* HCN* → CH* + N* on Al/Cu-terminated η2-CuAl(001) (axes b < c < a): harmonic transition-state theory on optB88-vdW//rev-vdW-DF2 (remark: the same calculation in rev-vdW-DF2 missed its lab check on barriers; the barrier may be too low, as DFT didn't follow the whole path) lg(k_fwd/s⁻¹) at 200 °C -5.4, lg(k_fwd/s⁻¹) at 300 °C -2.3, lg(k_fwd/s⁻¹) at 400 °C 0.0, log10 of the backward rate constant in site⁻¹ s⁻¹ at 300 °C and unit coverages -2.6, log10 of the reactive sticking coefficient at 300 °C -6.0
* *CH₃NH → *CH₃N + *H on NiAl(100) (Al-terminated): harmonic transition-state theory on optB88-vdW//rev-vdW-DF2 (remark: the same calculation in rev-vdW-DF2 missed its lab check on barriers) lg(k_fwd/s⁻¹) at 200 °C 3.3, lg(k_fwd/s⁻¹) at 300 °C 5.1, lg(k_fwd/s⁻¹) at 400 °C 6.4, log10 of the backward rate constant in site⁻¹ s⁻¹ at 300 °C and unit coverages 4.5
* bond-breaking step BH₃* → BH₂* + H* on oxygen-precovered ruthenium (0001), 11.8 O nm⁻², 1.02 nm² cell: harmonic transition-state theory on optB88-vdW//rev-vdW-DF2 (remark: the same calculation in rev-vdW-DF2 missed its lab check on clean surfaces' barriers) lg(k_fwd/s⁻¹) at 200 °C 11.9, lg(k_fwd/s⁻¹) at 300 °C 12.1, lg(k_fwd/s⁻¹) at 400 °C 12.3, log10 of the backward rate constant in site⁻¹ s⁻¹ at 300 °C and unit coverages 11.5
* NH₃* → NH₂* + H* on Rh(111) with 2.5 nm⁻² of preadsorbed N,N'-dimethylacetamidinate, 1.57 nm² cell, Me-amd: N,N'-dimethylacetamidinate: harmonic transition-state theory on optB88-vdW//rev-vdW-DF2 (remark: the same calculation in rev-vdW-DF2 missed its lab check on clean surfaces' barriers) lg(k_fwd/s⁻¹) at 200 °C 2.3, lg(k_fwd/s⁻¹) at 300 °C 4.3, lg(k_fwd/s⁻¹) at 400 °C 5.7, log10 of the backward rate constant in site⁻¹ s⁻¹ at 300 °C and unit coverages 3.8, log10(reaction probability per collision from the gas) at 300 °C, site blocking by the layer ignored -4.9
* CHCCHCC* → CHCCHC* + C* on Ir(100): harmonic transition-state theory on RPBE//rev-vdW-DF2 lg(k_fwd/s⁻¹) at 200 °C 0.6, lg(k_fwd/s⁻¹) at 300 °C 2.8, lg(k_fwd/s⁻¹) at 400 °C 4.4, log10 of the backward rate constant in site⁻¹ s⁻¹ at 300 °C and unit coverages -3.2
* reaction cyclo[CH(Si)CHCHCHCH]* → (Cp)* + Si* on Mo/Si-terminated tetragonal MoSi2(110): harmonic transition-state theory on optB88-vdW//rev-vdW-DF2 (remark: the same calculation in rev-vdW-DF2 missed its lab check on barriers) lg(k_fwd/s⁻¹) at 200 °C 10.0, lg(k_fwd/s⁻¹) at 300 °C 10.6, lg(k_fwd/s⁻¹) at 400 °C 11.0, log10 of the backward rate constant in site⁻¹ s⁻¹ at 300 °C and unit coverages 9.1
* bond-breaking step CH₃OH* → CH₂OH* + H* on chlorine-precovered molybdenum (110), 5.3 Cl nm⁻², 1.12 nm² cell: harmonic transition-state theory on RPBE//rev-vdW-DF2 (remark: the barrier may be too high, as the path starts above the reactants' lowest state) lg(k_fwd/s⁻¹) at 200 °C 2.3, lg(k_fwd/s⁻¹) at 300 °C 4.2, lg(k_fwd/s⁻¹) at 400 °C 5.4
* the reaction Al(hfac)(CH3)2* → Al(hfac)(CH3)* + CH3* on Al/Cu-terminated θ-CuAl2(101), hfac: hexafluoroacetylacetonate: harmonic transition-state theory on RPBE//rev-vdW-DF2 (remark: the barrier may be far too high, as the top wasn't joined to the reactant; no saddle, as the path falls straight to the products; the reactant is unbound in this method, so this means little) lg(k_fwd/s⁻¹) at 200 °C 3.2, lg(k_fwd/s⁻¹) at 300 °C 4.8, lg(k_fwd/s⁻¹) at 400 °C 5.9
* *CH₃C(CH₂)N decomposition to *CH₃CN + *CH₂ over the Si-terminated (111) facet of CoSi₂ already covered by 2.7 Co adatoms per nm², 1.12 nm² cell: harmonic transition-state theory on rev-vdW-DF2 (remark: this method missed its lab check on clean surfaces' barriers) lg(k_fwd/s⁻¹) at 200 °C -0.3, lg(k_fwd/s⁻¹) at 300 °C 2.1, lg(k_fwd/s⁻¹) at 400 °C 3.9, log10 of the backward rate constant in site⁻¹ s⁻¹ at 300 °C and unit coverages 5.5
* elementary reaction cyclo[C(CH₃)N(CH₃)SiH₂N(CH₃)]_ads → cyclo[C(CH₃)N(CH₃)SiHN(CH₃)]_ads + H_ads over Ni/Si-terminated NiSi(010) (axis setting b < a < c): harmonic transition-state theory on optB88-vdW//rev-vdW-DF2 (remark: the same calculation in rev-vdW-DF2 missed its lab check on barriers) lg(k_fwd/s⁻¹) at 200 °C 10.3, lg(k_fwd/s⁻¹) at 300 °C 10.8, lg(k_fwd/s⁻¹) at 400 °C 11.2, log10 of the backward rate constant in site⁻¹ s⁻¹ at 300 °C and unit coverages 8.2
* surface dissociation step CH₂CN* + * → CHCN* + H* on Al/Ru-terminated RuAl(110): harmonic transition-state theory on RPBE//rev-vdW-DF2 lg(k_fwd/s⁻¹) at 200 °C 5.4, lg(k_fwd/s⁻¹) at 300 °C 6.8, lg(k_fwd/s⁻¹) at 400 °C 7.7, log10 of the backward rate constant in site⁻¹ s⁻¹ at 300 °C and unit coverages 7.5
* reaction SiH3CH3* → CH3* + SiH3* on Si-terminated MnP-type RhSi(011) (axes b < a < c) precovered with 8.8 Cl per nm², 1.58 nm² cell: harmonic transition-state theory on r2SCAN+rVV10//rev-vdW-DF2 (remark: the same calculation in rev-vdW-DF2 missed its lab check on clean surfaces' barriers; a pose with a barely broken bond is lower; an adsorbed state may be short-lived; the saddle has no imaginary mode on a rigid slab) lg(k_fwd/s⁻¹) at 200 °C 2.7, lg(k_fwd/s⁻¹) at 300 °C 3.9, lg(k_fwd/s⁻¹) at 400 °C 4.8